First-principles data

RuAl [Pm-3m, cubic], sheared along [11-1] on (123), cell otherwise free to relax | r²SCAN (remark: run without spin, though a magnetic state lies lower at the highest stress) | Ru-Al bond length (most elongated bond of this type) under a shear strain of 17.5% 2.777 Å